Rh8Co (I4/mmm) by MACE-MPA-0 (machine-learned potential) (remark: not the ground state) => formation energy 0.03 eV/atom
CsNa₂Bi (Pmmn) by PET-OMAD-S+D3(BJ) (machine-learned potential) (remark: doubtful: it relaxed to a cell whose proportions differ from the given one's by over 8%) => formation energy -0.41 eV/atom